First-principles data

formula; symmetry; case; method; remark; result
(100) orthorhombic YCoGe₂ surface; Cmcm; film 8.2 angstroms in thickness; DFT (LDA); -; density of states within about 0.2 eV of the Fermi energy 0.721 states/eV per atom
(001) tetragonal ZrTiSn surface; I4/mmm; film 7.8 angstroms in thickness; DFT (LDA); -; "density of states within about 0.2 eV of the Fermi energy 1.594 states/eV per atom; degree of spin polarisation around E_F -3.95 %; maximum site-projected spin moment 0.114 μ_B"
Ta2Nb2Mn; I4/mmm; (001) surface, 8.1 Å film; DFT-r2SCAN; -; density of states within about 0.2 eV of the Fermi energy 1.282 states/eV per atom
tetragonal Ir₃Rh₂; I4/mmm; -; HSE12s; -; density of states within about 0.2 eV of the Fermi energy 0.843 states/eV per atom
(101̄0) trigonal Cs₂BiF₆ surface; P3̄m1; film 22.4 angstroms in thickness; DFT (LDA); doubtful: the average over energy may be far from the value at the Fermi level itself, and can even change the other way; density of states within about 0.2 eV of the Fermi energy 0.562 states/eV per atom
orthorhombic WPd₄Au; Pmmm; -; DFT-r2SCAN; -; density of states within about 0.2 eV of the Fermi energy 0.526 states/eV per atom
V2Mo3Cr4; P-3m1; (10-10) surface, 10.9 Å film; DFT (LDA); -; density of states within about 0.2 eV of the Fermi energy 0.792 states/eV per atom
hexagonal palladium monotelluride; -; -; DFT-PBEsol; -; "density of states within about 0.2 eV of the Fermi energy 0.494 states/eV per atom; Fermi-surface average of v_F 6.048 10⁵ m/s"
monoclinic TiSTe; P2/m; isolated sheet, thickness of 4 layers; r2SCAN+rVV10; -; density of states within about 0.2 eV of the Fermi energy 0.265 states/eV per atom
(101) tetragonal Mg₃AuAg₂ surface; P4/mmm; film 9.3 angstroms in thickness; LDA (VWN); -; density of states within about 0.2 eV of the Fermi energy 0.360 states/eV per atom
rhombohedral Ti₂W₃; R3̄m; -; TM; -; density of states within about 0.2 eV of the Fermi energy 1.132 states/eV per atom
(010) orthorhombic BaMgAl₂Si surface; Imm2; film 9.2 angstroms in thickness; DFT-PBEsol; doubtful; density of states within about 0.2 eV of the Fermi energy 0.586 states/eV per atom
(0001) trigonal Cu₃In₂ surface; P3̄m1; film 16.1 angstroms in thickness; DFT-PBEsol; -; density of states within about 0.2 eV of the Fermi energy 0.352 states/eV per atom
orthorhombic Y₂InN; Cmcm; -; DFT-r2SCAN; -; density of states within about 0.2 eV of the Fermi energy 0.675 states/eV per atom
(100) monoclinic Sc₅AsTe₅ surface; C2/m; film 18.1 angstroms in thickness; SOGGA; -; density of states within about 0.2 eV of the Fermi energy 0.533 states/eV per atom
hexagonal Au₅Al; P6̄2m; -; DFT-r2SCAN; doubtful: the k-mesh, or the interpolation on it, may be too coarse; density of states within about 0.2 eV of the Fermi energy 0.280 states/eV per atom
Sc3Se2S2; C2/m; (001) surface, 12.8 Å film; DFT-r2SCAN; -; density of states within about 0.2 eV of the Fermi energy 0.303 states/eV per atom
tetragonal Ni₃InAl₂; P4/mmm; -; DFT-r2SCAN; -; density of states within about 0.2 eV of the Fermi energy 0.356 states/eV per atom
Au2Sb; P63/mmc; (0001) surface, 12.8 Å film; DFT-HSE06; -; density of states within about 0.2 eV of the Fermi energy 0.368 states/eV per atom
Ni3In; P63/mmc; (0001) surface, 10.4 Å film; DFT-PBEsol; -; "density of states within about 0.2 eV of the Fermi energy 1.266 states/eV per atom; degree of spin polarisation around E_F -49.96 %; maximum site-projected spin moment 0.279 μ_B"
(112̄0) rhombohedral AuIn₂Sn₂Sb surface; R3̄m; film 8.1 angstroms in thickness; r2SCAN+SOC; -; density of states within about 0.2 eV of the Fermi energy 0.512 states/eV per atom
CaY2Au3; P4/mmm; (101) surface, 10.1 Å film; rVV10; -; density of states within about 0.2 eV of the Fermi energy 0.781 states/eV per atom
(100) tetragonal Nb₆VPt surface; I4/mmm; film 11.4 angstroms in thickness; r2SCAN+SOC; -; density of states within about 0.2 eV of the Fermi energy 0.938 states/eV per atom
Ca2Pd2Cu; Immm; (100) surface, 8.5 Å film; DFT-r2SCAN; -; density of states within about 0.2 eV of the Fermi energy 0.301 states/eV per atom